Computed values

According to MACE-MPA-0 (machine-learned potential), CdMgO6Sn2 in R3, rhombohedral has a bulk modulus B_0 of 134 GPa.

According to GGA-PBEsol, BaIrO3 in Pm-3m has a bulk modulus B_0 of 184 GPa.

At the PET-OMat-S (machine-learned potential) level, HfN6W5 in C2/m, monoclinic shows a bulk modulus B_0 of 247 GPa.

According to GFN1-xTB (tight binding), wurtzite indium mononitride in P63mc, hexagonal has a bulk modulus B_0 of 77 GPa. In experiments on InN (P63mc), the bulk modulus is 140 GPa (wurtzite, X-ray).